Computed values

GaAlNAs (space group P3m1); GGA-PBE; average volume per atom: 17.1 Å³/atom